- orthorhombic barium manganese selenide (Ba2MnSe4) (Fmmm, #69), uniaxial [100] strain of -3%: DFT (r2SCAN) (remark: not the ground state) average volume per atom 28.1 A^3/atom
- rhombohedral scandium bismuth sulfide (ScBiS3) (R3c, #161): DFT (LDA) (remark: doubtful) electron effective mass m* 0.73 m_e